DFT results

Q: What does DFT-PBEsol give for AlGaNa2O4 (C2/m, #12) (remark: doubtful)?
A: The hole mass (harmonic mean over directions) is 1.471 m_e.

Q: What does DFT-PBE give for SnFe6As (P-6m2, #187) (-3% biaxial strain parallel to (0001))?
A: The calculated band gap is 0.00 eV.